a shorted capacitor of polar (Pca21) Hf0.5Zr0.5O2 (111) between Rh(111) electrodes, 6 cation planes thick, ordered alloy, fcc Rh strained to fit the film, abrupt single-domain model, polarization counted from cubic fluorite, with 1 O added for each outermost cation at its top interface
functional: TASK on r2SCAN+rVV10 geometries
remark: not checked against measurements
ΔΦBn (mean of top and bottom interfaces, up minus down polarization): 0.09 eV

orthorhombic (Pca2_1) HfO2(001) ferroelectric capacitor with Mo(110) electrodes at zero bias, 8 cation planes thick, bcc Mo strained to fit the film, abrupt single-domain model, polarization counted from cubic fluorite, with 1 O removed for each outermost cation at its top interface
functional: r2SCAN+rVV10
remark: not checked against measurements
ΔΦBn (mean of top and bottom interfaces, up minus down polarization): -0.86 eV
V_top for equally stable P↑ and P↓ states (first order): -0.44 V

MFM capacitor at 0 V (ferroelectric: Pca21 Hf0.5Zr0.5O2 (111), both electrodes: Pt (111)), 6 cation planes thick, ordered alloy, fcc Pt strained to fit the film, abrupt single-domain model, polarization counted from cubic fluorite, with Si in place of all the outermost cations at its top interface
functional: LDA on r2SCAN+rVV10 geometries
remark: not checked against measurements; an electrode reconstructed; rough, as the potential in the film isn't linear
ΔΦBn (mean of top and bottom interfaces, up minus down polarization): -0.91 eV

wurtzite-phase Al0.67Sc0.33N (0001) layer between two grounded Ti-terminated TiN (111) contacts, 8 cation planes thick, ordered alloy with zigzag chains of the rarer cation, rock-salt TiN strained to fit the film, abrupt single-domain model, with Pt in place of the metal of the electrode's first plane at its top interface
functional: r2SCAN+rVV10
remark: not checked against measurements; the electrode is strained by up to 5.6%; an electrode reconstructed
ΔΦBn (mean of top and bottom interfaces, up minus down polarization): -0.20 eV
energy difference between polarization states (up minus down): -1.94 J/m2
V_top for equally stable P↑ and P↓ states (first order): 0.86 V

a shorted capacitor of polar (Pca21) Hf0.5Zr0.5O2 (001) between Ti-ended TiN(111) electrodes, 8 cation planes thick, ordered alloy, rock-salt TiN strained to fit the film, abrupt single-domain model, polarization counted from cubic fluorite, with Zr in place of all the outermost cations at its top interface
functional: TASK on r2SCAN+rVV10 geometries
remark: not checked against measurements; electrons in the film probably pin an interface's barrier
ΔΦBn (mean of top and bottom interfaces, up minus down polarization): -0.12 eV

a shorted capacitor of polar (Pca21) Hf0.5Zr0.5O2 (001) between Mo(110) electrodes, 8 cation planes thick, ordered alloy, bcc Mo strained to fit the film, abrupt single-domain model, polarization counted from cubic fluorite, with Ta in place of the metal of the electrode's first plane at its top interface
functional: RPBE on r2SCAN+rVV10 geometries
remark: not checked against measurements
ΔΦBn (mean of top and bottom interfaces, up minus down polarization): -0.01 eV
energy difference between polarization states (up minus down): 0.31 J/m2